Computed values

K3PrTe6Tm2 (No. 12) / r²SCAN+rVV10 shifted to the HSE06 gap / refractive index at long wavelengths: 2.49 / electronic permittivity: 6.22 / refractive index at 589 nm: 2.79 / birefringence at long wavelengths: 0.177 / birefringence at 589 nm: 0.319 / onset of direct absorption at 1 per μm: 2.82 eV
BaCuGe2SiSr (No. 69) / DFT (r2SCAN) / states at the Fermi level per eV per atom of its element (Ba 5d): 0.26 / states at the Fermi level per eV per atom of its element (Sr 4d): 0.12 / states at the Fermi level per eV per atom of its element (Cu 3d): 0.026 / states at the Fermi level per eV per atom of its element (Ge 4s): 0.005 / states at the Fermi level per eV per atom of its element (Ge 4p): 0.14 / states at the Fermi level per eV per atom of its element (Si 3p): 0.12
Au4Ca3Y (No. 229) / DFT (r2SCAN) / field gradient Vzz (Ca): -0.64 ×10²¹ V/m² / field gradient's asymmetry (Ca): 0.00 / quadrupole coupling size (Ca): 0.633 MHz / highest NQR line (Ca): 0.136 MHz / field gradient Vzz (Y): 0.00 ×10²¹ V/m²
CuF5Ga (No. 71) / hybrid DFT (HSE06) / sizes of the largest moments within atomic spheres (Cu): 0.83 μB
AgCl8Cu2Th (No. 2) / r²SCAN+rVV10 / volume: 25 Å³/atom
Ca2ScHfO6 (P21/c) / hybrid DFT (HSE06) / calculated gap of one spin: 6.70 eV
NbTe4Ti (No. 10) / r²SCAN+rVV10 (remark: metallic, and in good metals electrons carry most of the heat) / bulk over shear modulus: 1.76 / longitudinal sound speed: 2.93 km/s / transverse sound speed: 1.67 km/s / mean sound speed: 1.85 km/s / Debye temperature: 182 K / minimum lattice thermal conductivity: 0.38 W/(m K)
Ir4Mg (No. 87) / DFT (r2SCAN) / mean Bader charge (Mg): 1.64 e / mean Bader charge (Ir): -0.41 e
Ga3Rh4Sr2Zn (No. 115) / DFT (r2SCAN) / absorption of a small sphere in water (400 to 700 nm): 21 μm²/μm³ / absorption of a small sphere in water (700 to 1350 nm): 5.3 μm²/μm³
CoMg2Na3O6 (No. 12) / r²SCAN+U / hole mass (along b): 3.8 m_e / hole mass (at 2° from a): 4.2 m_e / hole mass (at 2° from the normal to the ab plane): 14 m_e
C2H6O2S (No. 63) / r²SCAN+rVV10 / electron density of states mass: 0.76 m_e / effective density of conduction states at 300 K: 1.7e+19 per cm³ / distance to the next conduction band: 0.33 eV / hole mass: 2.7 m_e / hole density of states mass: 3.3 m_e / effective density of valence states at 300 K: 1.5e+20 per cm³
Be2O4Si (No. 148) / DFT (r2SCAN) / elastic constant (C15): 0.0 GPa
InLiNa2Sb2 (No. 72) / r²SCAN+rVV10 / electron mass (along a): 0.33 m_e / electron mass (along b): 0.39 m_e / electron mass (along c): 0.53 m_e
C28H16N10NiS4 (I-4) / r²SCAN+rVV10 / electron mass (in the ab plane): 1.7 m_e / electron mass (along c): 28 m_e
CsPSr (No. 129) / r²SCAN+rVV10 / energy above hull: 0.0 meV/atom / cohesive energy: 3.02 eV/atom / density: 3.65 g/cm³
AuFe2Zr5 (No. 140) / DFT (r2SCAN) / mean Bader basin volume (Zr): 16.7 Å³ / mean Bader basin volume (Fe): 21.0 Å³ / mean Bader basin volume (Au): 28.9 Å³